Calculated properties

Within DFT (PBEsol), Rb2SeBr4 (I4/mmm) (+2% biaxial strain in the (110) plane) is found to have a frequency of the lowest Γ-point optical mode (negative values denote imaginary frequencies) of 26.62 cm-1, an average ε_∞ of 3.382 and a long-wavelength refractive index n_∞ averaged over polarisation directions of 1.839.